Simulation summary

r²SCAN predicts that the (Ba_{Hf}–Hᵢ) defect complex in m-HfO₂ (total magnetic moment 0 μB for q = +1 and 1 μB for q = 0) (remark: one charge is never the lowest (negative U)) has a mass-weighted lattice relaxation ΔQ between the +1 and 0 charge states of 5.03 amu^½ Å and a maximum atomic displacement between charge states +1 and 0 of 0.47 Å. HISS predicts that the (V_{N}–Hᵢ) defect complex in β-Si₃N₄ [No. 176] (at the N site with 3 Si neighbors (average distance 1.73 Å), spin moment 0 μB in the 0 charge state and 1 μB in the -1 charge state, with the -1 charge state in a metastable structure) (remark: one charge is never the lowest (negative U)) has a mass-weighted lattice relaxation ΔQ between the 0 and -1 charge states of 1.78 amu^½ Å and a maximum atomic displacement between charge states 0 and -1 of 0.23 Å. DD-r2SCAN gives the (Zr_{Si}–V_{Si}) defect complex in α-quartz SiO₂ (total magnetic moment 0 μB for q = 0 and 1 μB for q = -1) a mass-weighted lattice relaxation ΔQ between the 0 and -1 charge states of 9.35 amu^½ Å and a maximum atomic displacement between charge states 0 and -1 of 1.33 Å. HISS gives Mn on Ti's site in rutile TiO2 [P42/mnm] (net spin 4 μB at charge +1 and 3 μB at charge 0) (remark: the same atoms are lower as another defect; depends on the cell's size) a mass-weighted lattice relaxation ΔQ between the +1 and 0 charge states of 2.82 amu^½ Å and a maximum atomic displacement between charge states +1 and 0 of 0.22 Å. HSE06 gives Si-site vanadium in zinc-blende SiC (total magnetic moment 0 μB for q = +1 and 1 μB for q = 0) a mass-weighted lattice relaxation ΔQ between the +1 and 0 charge states of 0.59 amu^½ Å and a maximum atomic displacement between charge states +1 and 0 of 0.05 Å. HISS gives Sc on C's site in C [Fd-3m] (net spin 0 μB at charge +1 and 1 μB at charge 0) (remark: the spin is unsure; may be a broken-symmetry spin state) a mass-weighted lattice relaxation ΔQ between the +1 and 0 charge states of 2.55 amu^½ Å and a maximum atomic displacement between charge states +1 and 0 of 0.34 Å. r²SCAN predicts that the (Bi_{Si}–Te_{Si}) defect complex in diamond cubic Si [No. 227] (total magnetic moment 1 μB for q = +2 and 0 μB for q = +1) (remark: one charge is never the lowest (negative U); it has rearranged away from the named sites; the pair isn't bound at some charges; one charge would lose its carrier to a band) has a mass-weighted lattice relaxation ΔQ between the +2 and +1 charge states of 8.95 amu^½ Å and a maximum atomic displacement between charge states +2 and +1 of 0.58 Å. DD-r2SCAN predicts that interstitial Cu in alpha-Al2O3 [R-3c] (net spin 2 μB at charge +3 and 1 μB at charge +2) has a mass-weighted lattice relaxation ΔQ between the +3 and +2 charge states of 1.28 amu^½ Å and a maximum atomic displacement between charge states +3 and +2 of 0.12 Å. HSE06 gives an Ag_{Hf} center in HfZrO₄ [No. 7] (total magnetic moment 1 μB for q = -2 and 0 μB for q = -3) a mass-weighted lattice relaxation ΔQ between the -2 and -3 charge states of 2.02 amu^½ Å and a maximum atomic displacement between charge states -2 and -3 of 0.17 Å. HISS predicts that a N_{O} center in periclase (MgO) (total magnetic moment 1 μB for q = +4 and 0 μB for q = +3) (remark: it has rearranged away from the named sites; an unsure charge correction) has a mass-weighted lattice relaxation ΔQ between the +4 and +3 charge states of 1.54 amu^½ Å and a maximum atomic displacement between charge states +4 and +3 of 0.17 Å. HSE06 predicts that an O vacancy near the interface of HfO2/SiO2 on Si0.75Ge0.25(001) strained to Si (2.5 Å into the amorphous SiO2 from interface 1, the upper (001) face of Si0.75Ge0.25 against SiO2, at a site bonded to 2 Si) (remark: one site in one model; one charge is only metastable; this method missed its lab check; includes rebonding) has a 1D configuration coordinate offset ΔQ, charge states +2/+1 of 7.9 amu^½ Å. HSE06 gives V_Si near the SiO₂/Si(111) interface (8.0 Å on the Si side of interface 1, site bonded to 4 Si atoms) (remark: one site in one model; this method missed its lab check; includes rebonding) a 1D configuration coordinate offset ΔQ, charge states 0/-2 of 11.0 amu^½ Å. HSE06 predicts that a Sb_{Si} center in sinoite (Si₂N₂O) (total magnetic moment 1 μB for q = 0 and 0 μB for q = -1) has a mass-weighted lattice relaxation ΔQ between the 0 and -1 charge states of 3.25 amu^½ Å and a maximum atomic displacement between charge states 0 and -1 of 0.34 Å. HSE06 predicts that oxygen interstitial near the heterointerface of an amorphous ZrO₂ film on amorphous SiO₂ (on the a-ZrO₂ side, 0.8 Å from interface 1, bonds: 2 O at charge +2, 3 Zr at charge -2) (remark: one site in one model; the defect moves or rebonds away from this site; not converged with the cell's size; its depth differs with its charge; this method missed its lab check; includes rebonding) has a 1D configuration coordinate offset ΔQ, charge states 0/-2 of 23.4 amu^½ Å. DD-r2SCAN predicts that a Hᵢ center in zinc-blende GaP (spin magnetic moments of 1 and 0 μB in charge states 0 and -1, respectively, metastable in charge state 0) (remark: one charge is never the lowest (negative U)) has a mass-weighted lattice relaxation ΔQ between the 0 and -1 charge states of 4.74 amu^½ Å and a maximum atomic displacement between charge states 0 and -1 of 0.51 Å. HSE06 gives Al_In point defect close to the interface of amorphous Al₂O₃ on amorphous In₃GaZn₂O₈ (at a depth of 0.1 Å in amorphous Al₂O₃ from interface 1, 5-fold coordinated by O) (remark: one site in one model; involves a charge at which the stack's own anions bond to each other; this method missed its lab check; includes rebonding) a 1D configuration coordinate offset ΔQ, charge states +2/0 of 14.2 amu^½ Å.